At the optB88-vdW level, a (11-20)-oriented surface of LaIrAs2 [R-3m] (4.1 Å thick layer) shows a work function φ of 3.65 eV.
At the optB88-vdW level, a (110) film of BaSr2Zn (thickness ≈ 8 Å, indices referred to the ordered cell, La substituted for the outermost Ba) shows a work function φ of 1.51 eV.
According to GGA-PBEsol, a (11-20)-oriented surface of Co4Pt2Cu [R-3m] (6.5 Å thick layer) has a work function φ of 4.82 eV.
According to GGA-PBEsol, a (110) film of Mg3RhCu2 (≈9 Å thick, Mg → Zn substitution at the outermost Mg sites) has a work function φ of 4.56 eV.
According to GGA-PBEsol, a (101)-oriented surface of Ti3Mo2Zn [P4/mmm] (9.0 Å thick layer) has a work function φ of 3.46 eV.
At the r²SCAN level, a (010)-oriented surface of AuAg3 [C2/m] (8.6 Å thick layer) shows a work function φ of 4.30 eV.
According to HSE, the (110) surface of Ta5W4 [I4/mmm] (6.8 Å film) has a work function φ of 4.95 eV.
According to vdW-DF3-opt2, V_Hf^{0} (next to 3 Se and 3 Te) in a sheet of Hf2PtSe3Te3 (27-atom host supercell) (remark: doubtful) has a work function φ of 5.62 eV.